trigonal ordered Ga₀.₈₇₅Al₀.₁₂₅Te₀.₅Se₀.₅ (P3m1, No. 156), neutral point defect Va_Ga (site 3 of 7), 48-atom cell by r2SCAN+D3(BJ) => calculated energy of the lowest unoccupied state relative to the highest occupied state 0.000 eV, calculated max. energy gap near E_F 0.235 eV